GLLB-SC predicts that monoclinic TiO2 (P21/c) (with the lattice vectors of HfO2) (remark: doubtful: a control may not isolate what it is meant to, or may not be quite as described) has an effective mass of electrons of 1.54 mₑ. When unstrained TiO2 (anatase, I41/amd) is measured, the electron mass is 1 m_e (approximate).
LDA+U gives CuTlC2O6 (R-3) a magnetic moment of 0.04 μB/atom.
DFT (LDA) gives NbW3Se4Te4 (Pm) (+3% shear strain between [010] and [100]) (remark: doubtful) an electronic density of states near the Fermi level (within about 0.4 eV) of 0.311 states/eV per atom.
DFT-PBE predicts that hexagonal HfMoN2 (P-6m2) (-1% strain applied along the [1-100] axis) has an average lateral strain of 0.233 %.
DFT (LDA) predicts that Ag2PtGa (F-43m) has an E_f of -0.16 eV per atom.
PET-OMat-S (machine-learned potential) gives rhombohedral AuNi3 (R-3m) a lowest q = 0 optical phonon frequency ν_opt (minus sign if imaginary) of 63.66 cm-1.
DFT-r2SCAN predicts that Ga4AlP5 (R3m) (+6.75% shear strain between [11-20] and [1-100]) has a ⟨d_NN⟩ of 2.335 Å, a shortest Al–neighbor distance in the first coordination shell of 2.337 Å and a first-shell Al bond distance (max.) of 2.388 Å.
DFT-PBE predicts that rhombohedral ordered Mg0.25Cd0.125Zn0.625Se (R3m) (biaxial ε_∥ = -3%, (0001) plane) has a direction-averaged hole mass m_h (harmonic mean) of 0.425 mₑ, a strain-induced change in total energy of 15.26 meV/atom and an average in-plane normal stress (+ tensile, − compressive) of -3.265 GPa.
DFT-PBEsol predicts that orthorhombic VGeO4 (Cmmm) has an electronic density of states near the Fermi level (within about 0.2 eV) of 0.500 states/eV per atom, a spin polarisation of the electronic states near the Fermi level of 89.67 % and a maximum spin magnetic moment on a single atom of 0.948 Bohr magnetons.
PBE+D3(BJ) predicts that tetragonal NaI3 (I4/mmm) has a crystal density of 4.476 g/cc, a ⟨d_NN⟩ of 3.167 Å, a lattice parameter along the a axis of 4.478 Å, a cell length c of 14.94 Å and a mean distance between the sodium site and the 4 closest atoms of 3.167 Å.
RPBE+SOC predicts that trigonal ordered W0.5Mo0.5Al5 (P312) (under 8 GPa) has a V/N of 14.8 Å^3/atom.
GW (G0W0 from PBE) predicts that monoclinic ordered Sn0.25Ge0.75Se (Pm) (-0.75% strain applied along the [010] axis) has a calculated minimum direct band gap of 1.147 eV.
DFT-PBE predicts that cubic Hg3Ni2Sb3 (Pn-3m) has a lattice parameter along the a axis of 7.013 Å.
DFT-PBEsol gives tetragonal TiCrN2 (P4/mmm) (biaxial ε_∥ = -2.4%, (110) plane) a V/N of 8.6 Å^3/atom.
DFT-PBEsol gives trigonal Ga2AlPAs2 (P3m1) a direction-averaged hole mass m_h (harmonic mean) of 0.165 mₑ, a Hill shear modulus of 44.35 GPa, a Hill-averaged Young's modulus of 111.1 GPa, a second-order elastic constant C11 of 141.7 GPa and a second-order elastic constant C12 of 45.23 GPa.
DFT-PBEsol predicts that tetragonal GaAl2Sb3 (I-4m2) (-1% strain applied along the [001] axis) has an average lateral strain of 0.335 %.
DFT-PBEsol gives monoclinic Ga6SbBi5 (Cm) an E_f of 0.00 eV per atom.
DFT (LDA) gives InGaPAs (P3m1) an E_f of -0.26 eV per atom.
DFT-PBEsol predicts that δ-WN (+0.5% strain applied along the [1-100] axis) has a lowest q = 0 optical phonon frequency ν_opt (minus sign if imaginary) of 477.6 cm-1.
PET-OMat-S (machine-learned potential) gives rhombohedral ordered CuS0.6Se0.4 (R3m) (remark: without LO-TO splitting) a maximum zone-center phonon frequency (no LO-TO splitting) of 300 cm-1.
DFT (LDA) predicts that HgMgSeTe (R3m) (remark: doubtful: the gap is so narrow that the bands may be inverted) has an effective mass of electrons of 0.04 mₑ.
PET-OMat-S (machine-learned potential) predicts that hexagonal EuGe2 (P6/mmm) has a V/N of 24.3 Å^3/atom.
DFT-r2SCAN gives hexagonal Sc5GaN6 (P-6m2) a calculated bandgap energy of 1.38 eV.
r2SCAN+D3(BJ) gives tetragonal CaFCl (P4/nmm) (biaxial ε_∥ = -0.75%, (001) plane) (remark: doubtful) a direction-averaged hole mass m_h (harmonic mean) of 5.621 mₑ.